DFT results

## Cs2N3Cl (P4/mbm, tetragonal)
TASK results
computed lowest direct bandgap: 5.552 eV

## Ba2Ag4InGe3 (P-4m2, tetragonal)
PET-OMAD-S (machine-learned potential) results
bulk elastic modulus: 60 GPa